Simulation summary

Task: estimate the r2SCAN result for Hg$_{3}$Ca$_{4}$Sb (space group No. 139).
Answer: net spin moment 0.0 μ_B/atom